We ran HISS on a Ga dangling bond (backed by two As and one O) with Si in place of the Ga near the interface of Al2O3 on cation-terminated In0.5Ga0.5As(001) (interface 2: In0.5Ga0.5As(001)/Al2O3, lower In0.5Ga0.5As face, cation termination, 0.3 Å into In0.5Ga0.5As) (remark: one site in one model; a hybrid's energy for a metal is a doubtful reference; not checked against measurements) and found that its passivation reaction energy (negative if exothermic) exchanging atoms with Si and α-Ga (Fermi level at mid-gap of In0.5Ga0.5As) is 0.08 eV.